Calculated properties

Fe3AlO6 [R3, no. 146] was studied in r2SCAN+U, where its E_f equals -2.10 eV/atom.
ThZrN2Se [P3m1, no. 156] was studied in r2SCAN meta-GGA, where its E_f equals -1.95 eV/atom.
Rb2LiNiF6 [I4/mmm] was studied in r2SCAN meta-GGA, where its E_f equals -2.69 eV/atom.
Within r2SCANh, ordered Mg0.5Cd1.5B2O5 [P1, no. 1] is found to have an E_f of -2.25 eV/atom.
Within r2SCAN meta-GGA, Cs2RuH5 [Cm, no. 8] is found to have an E_f of -0.24 eV/atom.
Within r2SCAN+rVV10, ordered CdAs0.5P1.5 [Pc, no. 7] is found to have an E_f of -0.15 eV/atom.
BiAlBr4 [P31, no. 144] was studied in r2SCAN+D4, where its E_f equals -0.94 eV/atom.
Within HSEsol, Tl2Ge2Se5 [C2/c, no. 15] is found to have an E_f of -0.38 eV/atom.
In experiments on LiClO4(H2O) (phase not stated), the formation enthalpy is -0.8028 eV/atom (298 K). Within r2SCAN meta-GGA, LiClO4·H2O [C2/c] is found to have an E_f of -0.80 eV/atom.
Ga5As3Te3 [Cm] was studied in GGA-PBE, where its E_f equals -0.32 eV/atom.
Within r2SCAN+rVV10, Na2CeCl6 [R-3, no. 148] is found to have an E_f of -2.22 eV/atom.
Within r2SCAN meta-GGA, TiWMoB6 [R3m, no. 160] is found to have an E_f of -0.64 eV/atom.
Within r2SCAN meta-GGA, PbTiGeO5 [Fmmm, no. 69] is found to have an E_f of -2.21 eV/atom.
Within r2SCAN+D4, GaIBr2 [C2/m, no. 12] is found to have an E_f of -0.79 eV/atom.
Within vdW-DF-cx, AsTe [P21/c, no. 14] is found to have an E_f of 0.07 eV/atom.
Cs3CoFeO5 [Cmc21, no. 36] was studied in r2SCAN+U, where its E_f equals -1.51 eV/atom.
Within r2SCAN meta-GGA, NiVS2 [P-3m1, no. 164] (treated as non-magnetic) is found to have an E_f of -0.72 eV/atom.
K3CoF6 [P2/m] was studied in r2SCAN+U, where its E_f equals -2.70 eV/atom.
RbLi4F5 [Amm2] was studied in GGA-PBE, where its E_f equals -2.87 eV/atom.
LaNiSn2 [Cmcm, no. 63] was studied in r2SCAN meta-GGA, where its E_f equals -0.70 eV/atom.
Within r2SCAN meta-GGA, YIr2B2 [Fddd, no. 70] is found to have an E_f of -0.84 eV/atom.
Within GGA-PBE, Ca5Ge3H [I4/mcm, no. 140] is found to have an E_f of -0.64 eV/atom.
CuCrO(PO4) [C2/c] was studied in r2SCAN+U, where its E_f equals -2.06 eV/atom.
Within r2SCAN meta-GGA, Fe5B2 [C2/c, no. 15] is found to have an E_f of -0.15 eV/atom.